Calculated properties

1. bare (100) face of TiN, reaction [C6H5N]H* + Y(MeCp)3 → [C6H5N]Y(MeCp)2* + MeCpH (Y(MeCp)3 = tris(methylcyclopentadienyl)yttrium) at a full inhibitor layer of aniline (bound by aniline → C6H6N* + ½ H2; 4.5 per nm²), 1.78 nm² cell: optB88-vdW//r²SCAN+rVV10 (remark: not checked against measurements; from a constrained structure, not a true saddle) transition-state energy (relative to the separated reactants) 4.89 eV, activation barrier (from the adsorbed state) 5.65 eV